1. tetragonal stannous oxide, r2SCAN-optimized structure: AFQMC cohesive energy E_coh 4.51 eV atom⁻¹ [lab value: cohesive energy 833 kJ/mol (heats of formation)]
2. PbPd3 (space group Pm-3m): r²SCAN cohesive energy E_coh 4.10 eV atom⁻¹
3. senarmontite (antimony(III) oxide): r²SCAN+rVV10 cohesive energy E_coh 4.27 eV atom⁻¹ [lab value: Sb2O3 (phase not stated): cohesive energy 4.14 eV per atom (heats of formation)]
4. NbAu2 (space group P6/mmm): r²SCAN cohesive energy E_coh 4.56 eV atom⁻¹